DFT results

silver nickel niobium selenide (AgNiNb2Se6) (space group R3m, no. 160), neutral Se vacancy, Se-rich | r2SCAN+rVV10 | energy of formation: 1.2 eV
intermetallic AuSn2 (space group P63mc, no. 186) | r2SCAN+rVV10 | total magnetic moment per atom: 0.0 μB/atom
intermetallic Th2Zn (space group I4/mcm, no. 140) | DFT-PBE | total magnetic moment per atom: 0.0 μB/atom
primitive tetragonal ErRh4B4 | DFT-r2SCAN (remark: 4f moments left out) | total magnetic moment per atom: 0.0 μB/atom; vs experiment: saturation moment per atom = 0.944 μB (single crystal, saturation magnetization)
AlN: AlN with 1 Ge added, and 1 Al and 2 N removed, in charge state −1, structure 2dc82c | PBEsol | E − E_initial: -1.69 eV
WSe2, doped with 10^20.65 cm⁻³ Nb, grown at 1100 °C with anion share 0.52 | HSE06 defect energies with mass action | log10 of the free hole concentration p in cm⁻³: 20.65 | log10 of the solubility limit in cm⁻³: 21.03 | dopant supersaturation: -0.260 eV
magnesium molybdenum oxide (MgMoO3) (space group C2/m, no. 12) | DFT-r2SCAN | modulus of elasticity in shear: 84 GPa | modulus of elasticity in tension: 212 GPa
La2O2Te(001) (space group I4/mmm, no. 139) | DFT-r2SCAN (remark: may be polar) | surface formation energy: 1.6 J/m²